{"formula": "Zr3TiO8", "sg": "P-43m", "case": "at 7.5 GPa", "xc": "DD-r2SCANH", "computed band gap Eg [eV]": 5.65}
{"formula": "Sr2BaAsPO8", "sg": "R3m", "xc": "DFT-PBEsol", "computed band gap Eg [eV]": 4.26}
{"formula": "AgSr5", "sg": "P4/mmm", "case": "(100)-plane biaxial strain: +1%", "xc": "TM", "computed band gap Eg [eV]": 0.00}
{"formula": "ordered BiSbSe1.5Te1.5", "sg": "P2/m", "xc": "r2SCAN+D3(BJ)", "remark": "doubtful: the gap is so narrow that the bands may be crossed or inverted", "computed band gap Eg [eV]": 0.13}
{"formula": "AlB2NSb2", "sg": "P3m1", "xc": "DFT-HSE06", "computed band gap Eg [eV]": 0.00}
{"formula": "HgPbS2", "sg": "P3m1", "case": "2 GPa", "xc": "HSE06@PBE", "computed band gap Eg [eV]": 1.43}
{"formula": "Sn2Cd3SeTe4", "sg": "I4mm", "xc": "DFT-HSE06", "computed band gap Eg [eV]": 0.00}
{"formula": "calcite-type InBO3", "sg": "R-3c", "case": "+2% uniaxial strain along [1-100], other dimensions held", "observed": "unstrained InBO3 (calcite type, R-3c): band gap 5.3 eV (powder)", "xc": "HSE06@PBE", "computed band gap Eg [eV]": 4.39}
{"formula": "ordered K0.5Rb0.5CuC2", "sg": "P4/mmm", "xc": "DFT-HSE06", "computed band gap Eg [eV]": 3.03}
{"formula": "Cu2SrSe2", "sg": "C2/c", "xc": "DD-r2SCANH", "computed band gap Eg [eV]": 1.75}
{"formula": "ordered PbZr0.5Ti0.5O3", "sg": "Pmm2", "xc": "PBE0", "computed band gap Eg [eV]": 4.13}
{"formula": "MoS2", "sg": "P63mc", "case": "using the VS2 cell parameters", "xc": "DFT (LDA)", "computed band gap Eg [eV]": 0.00}
{"formula": "SnY2Te4", "sg": "P-1", "case": "P-1 ordering", "xc": "DFT-HSE06", "computed band gap Eg [eV]": 1.18}
{"formula": "AlIn2Sb3", "sg": "Cm", "xc": "DFT-PBEsol", "computed band gap Eg [eV]": 0.21}
{"formula": "Ag2CdGeTe3S", "sg": "P1", "case": "P1 order with 50% unlike pairs", "xc": "TPSSh", "computed band gap Eg [eV]": 0.47}
{"formula": "RhSr2H5", "sg": "I4mm", "xc": "PBE0", "computed band gap Eg [eV]": 1.77}